MACE-MPA-0 (machine-learned potential) predicts that MgZnO2 (P3m1) has a volume of 12.3 Å³/atom.

revPBE+D3(BJ) predicts that In4AsN3 (No. 215) has a calculated band gap of 0.00 eV.

r2SCAN predicts that Sn3SiO8 (C2/m) has a hole mass (harmonic mean over directions) of 1.507 m_e.

PBEsol gives TaNbP2 (No. 156) a volume of 18.8 Å³/atom.

PBE gives Pt3NiGeSi3 (Pm) a volume of 15.0 Å³/atom.

RPBE predicts that Pb4Mg2Se4TeS (Amm2) has a hole mass (harmonic mean over directions) of 0.190 m_e.

SCAN gives WCrN2 (No. 156) a density of states within about 0.2 eV of the Fermi level of 0.313 states/eV per atom, a spin polarisation near the Fermi level of 49.30 % and a largest spin moment on one atom of 2.049 μB.

HSE06@PBE predicts that AgNbS3 (No. 161) has a calculated band gap of 1.09 eV.

PET-MAD-S 1.6 (machine-learned potential) predicts that In2GaN3 (I-4m2) has a formation energy of -0.26 eV/atom.

r2SCAN predicts that Ga4NPAs2 (R3m) has a formation energy of -0.28 eV/atom.

GW (G₀W₀@PBE) gives NaCl-type rubidium iodide a calculated smallest direct gap of 5.977 eV. Measurements on it find a band gap of 6.1 eV (rocksalt).

PBEsol predicts that CuCd (Pm-3m) (+1.5% biaxial strain in the (001) plane) has a lowest optical phonon at the zone centre (negative if imaginary) of 162.0 cm⁻¹.

PBEsol predicts that TiHf2NbSi4 (No. 47) has a density of states within about 0.2 eV of the Fermi level of 0.513 states/eV per atom.

PBE gives CdZn4SSe4 (No. 44) a volume of 24.0 Å³/atom.

PET-MAD-S 1.6 (machine-learned potential) gives Zr3Si3N8 (No. 44) a formation energy of -1.20 eV/atom.

PBE predicts that chromatite (calcium chromate) (remark: doubtful: it includes the strain energy of another functional's geometry) has a formation energy of -2.40 eV/atom. Experimentally, it has a formation enthalpy of -1379 kJ/mol (tetragonal).